Within GGA-PBEsol, RuW<sub>7</sub> (C2/m, No. 12) is found to have a wavenumber of the lowest-lying optical phonon at the Brillouin zone centre (negative if imaginary) of 108.2 cm^-1, an electron-phonon coupling constant λ of 0.668 and a mean free path l<sub>e</sub> of conduction electrons at 300 K of 4.260 nm.

Within HSE, cubic trivanadium silicide (+1.6% [111] uniaxial strain) is found to have a wavenumber of the lowest-lying optical phonon at the Brillouin zone centre (negative if imaginary) of -425.4 cm^-1.

Within r²SCAN, SnGe<sub>3</sub>Si<sub>6</sub> (R3m, No. 160) (-1.2% (0001) biaxial strain) is found to have a wavenumber of the lowest-lying optical phonon at the Brillouin zone centre (negative if imaginary) of 50.98 cm^-1.

stannite CdCu<sub>2</sub>SiTe<sub>4</sub> (I-42m, No. 121) ((001) in-plane biaxial strain of +1.5%, no out-of-plane cell relaxation) was studied in HSE, where its wavenumber of the lowest-lying optical phonon at the Brillouin zone centre (negative if imaginary) equals 46.84 cm^-1.

Ga<sub>4</sub>SrBa<sub>3</sub>Si<sub>4</sub> (P-6m2, No. 187) (-0.75% [0001] uniaxial strain) was studied in r²SCAN, where its wavenumber of the lowest-lying optical phonon at the Brillouin zone centre (negative if imaginary) equals -40.80 cm^-1.

Within GGA-PBEsol, Mn<sub>4</sub>Ce<sub>4</sub>SiGe<sub>3</sub> (I4mm, No. 107) (under an applied pressure of 5 GPa) is found to have a wavenumber of the lowest-lying optical phonon at the Brillouin zone centre (negative if imaginary) of 68.03 cm^-1.

Within GGA-PBEsol, GaSiSb (P-3m1) (on the lattice of GaGeSb) is found to have a wavenumber of the lowest-lying optical phonon at the Brillouin zone centre (negative if imaginary) of 42.64 cm^-1.

Within r²SCAN, PtSe (R3m, No. 160) is found to have a wavenumber of the lowest-lying optical phonon at the Brillouin zone centre (negative if imaginary) of 78.90 cm^-1.

Within GGA-PBEsol, Pd2Cu2InSn (I4mm) (+1.6% biaxial strain in the (110) plane, other dimensions held) is found to have a wavenumber of the lowest-lying optical phonon at the Brillouin zone centre (negative if imaginary) of 71.60 cm^-1.

Within r2SCAN+D3(BJ), NbSe<sub>2</sub>Br<sub>2</sub> (C2/m, No. 12) (constrained to the NbSe<sub>2</sub>I<sub>2</sub> lattice) is found to have a wavenumber of the lowest-lying optical phonon at the Brillouin zone centre (negative if imaginary) of 41.45 cm^-1.

Within r²SCAN, GaYN<sub>2</sub> (P2/m, No. 10) is found to have a wavenumber of the lowest-lying optical phonon at the Brillouin zone centre (negative if imaginary) of -284.9 cm^-1, an average high-frequency dielectric constant of 8.639 and a mean long-wavelength refractive index of 2.939.

LiBSe2 (I-42d) was studied in SOGGA11, where its wavenumber of the lowest-lying optical phonon at the Brillouin zone centre (negative if imaginary) equals 77.45 cm^-1, its average high-frequency dielectric constant equals 6.845, its mean long-wavelength refractive index equals 2.616 and its birefringence n<sub>∥</sub> − n<sub>⊥</sub> relative to the optic axis equals 0.025.

Within r²SCAN, CuZnHgBS4 (I-4) is found to have a wavenumber of the lowest-lying optical phonon at the Brillouin zone centre (negative if imaginary) of 53.51 cm^-1.

AlZn<sub>6</sub>Ta (P4/mmm, No. 123) was studied in GGA-PBEsol, where its wavenumber of the lowest-lying optical phonon at the Brillouin zone centre (negative if imaginary) equals 86.07 cm^-1, its phonon-limited basal-plane resistivity at 300 K equals 17.78 uOhm cm, its c-axis resistivity due to electron-phonon scattering at 300 K equals 22.14 uOhm cm, its electron-phonon coupling constant λ equals 0.397 and its mean free path l<sub>e</sub> of conduction electrons at 300 K equals 8.784 nm.

hcp elemental silver (-1% (11-20) biaxial strain) was studied in GGA-PBEsol, where its wavenumber of the lowest-lying optical phonon at the Brillouin zone centre (negative if imaginary) equals 69.89 cm^-1.

cubic titanium trialuminide (-0.5% [110] uniaxial strain) was studied in DFT-LDA, where its wavenumber of the lowest-lying optical phonon at the Brillouin zone centre (negative if imaginary) equals 266.8 cm^-1.

Bi<sub>3</sub>AlIn<sub>2</sub> (Cm, No. 8) was studied in r²SCAN, where its wavenumber of the lowest-lying optical phonon at the Brillouin zone centre (negative if imaginary) equals 26.49 cm^-1.

cubic double perovskite strontium aluminum tantalate (uniaxial [001] strain of +2.4%, laterally clamped) was studied in HSE, where its wavenumber of the lowest-lying optical phonon at the Brillouin zone centre (negative if imaginary) equals 11.75 cm^-1.

Within vdW-DF3-opt1, Zn<sub>2</sub>ScHf (Fm-3m, No. 225) is found to have a wavenumber of the lowest-lying optical phonon at the Brillouin zone centre (negative if imaginary) of 144.6 cm^-1.

CuNiRuTa (Pmmm, No. 47) (-1.6% (001) biaxial strain) was studied in PET-OMat-S (machine-learned potential), where its wavenumber of the lowest-lying optical phonon at the Brillouin zone centre (negative if imaginary) equals 134.3 cm^-1.

CuRhTi<sub>4</sub> (Cmmm, No. 65) was studied in r²SCAN, where its wavenumber of the lowest-lying optical phonon at the Brillouin zone centre (negative if imaginary) equals 117.5 cm^-1.

MoW<sub>2</sub>Ta<sub>3</sub> (P4/mmm, No. 123) was studied in GGA-PBEsol, where its wavenumber of the lowest-lying optical phonon at the Brillouin zone centre (negative if imaginary) equals 69.41 cm^-1.

indium(I) selenide (P-3m1, No. 164) (constrained to the In<sub>2</sub>Te lattice) was studied in r²SCAN, where its wavenumber of the lowest-lying optical phonon at the Brillouin zone centre (negative if imaginary) equals 53.40 cm^-1.

InAl<sub>3</sub>Mg<sub>2</sub>O<sub>8</sub> (Cm, No. 8) was studied in MACE-MPA-0 (machine-learned potential), where its wavenumber of the lowest-lying optical phonon at the Brillouin zone centre (negative if imaginary) equals 43.49 cm^-1.

Pt<sub>5</sub>CdAs (P4/mmm, No. 123) was studied in GGA-PBEsol, where its wavenumber of the lowest-lying optical phonon at the Brillouin zone centre (negative if imaginary) equals 68.89 cm^-1.

Within HSE, ZnGe<sub>4</sub>O<sub>9</sub> (C2, No. 5) is found to have a wavenumber of the lowest-lying optical phonon at the Brillouin zone centre (negative if imaginary) of -92.27 cm^-1.

Within r2SCAN+D3(BJ), Y<sub>4</sub>Se<sub>3</sub>SCl<sub>4</sub> (Fmm2, No. 42) ([100]–[001] shear strain: +1.5%) is found to have a wavenumber of the lowest-lying optical phonon at the Brillouin zone centre (negative if imaginary) of 62.78 cm^-1.

ZnMgO<sub>2</sub> (P-4m2, No. 115) was studied in GGA-PBEsol, where its wavenumber of the lowest-lying optical phonon at the Brillouin zone centre (negative if imaginary) equals 111.1 cm^-1, its mean phonon thermal conductivity κ<sub>ph</sub> at a temperature of 300 K equals 31.10 W/(m·K), its basal-plane (⊥ c) lattice thermal conductivity at T = 300 K equals 35.63 W/(m·K), its lattice thermal conductivity parallel to c (300 K) equals 22.04 W/(m·K) and its orientation-averaged phonon thermal conductivity at 300 K for isotopically pure material equals 33.24 W/(m·K).

SnBa<sub>2</sub>S<sub>3</sub> (P-3m1, No. 164) was studied in GGA-PBEsol, where its wavenumber of the lowest-lying optical phonon at the Brillouin zone centre (negative if imaginary) equals 19.03 cm^-1, its average high-frequency dielectric constant equals 7.102 and its mean long-wavelength refractive index equals 2.665.

Within EAM (force field), Al<sub>4</sub>Ag (R-3m, No. 166) (+2% [11-20] uniaxial strain) is found to have a wavenumber of the lowest-lying optical phonon at the Brillouin zone centre (negative if imaginary) of 52.32 cm^-1.

TlCdSbTe (R3m, No. 160) was studied in r²SCAN, where its wavenumber of the lowest-lying optical phonon at the Brillouin zone centre (negative if imaginary) equals 25.73 cm^-1.

Al<sub>2</sub>BaSe<sub>4</sub> (Cccm, No. 66) was studied in r²SCAN, where its wavenumber of the lowest-lying optical phonon at the Brillouin zone centre (negative if imaginary) equals 34.17 cm^-1, its mean phonon thermal conductivity κ<sub>ph</sub> at a temperature of 300 K equals 2.478 W/(m·K) and its orientation-averaged phonon thermal conductivity at 300 K for isotopically pure material equals 2.519 W/(m·K).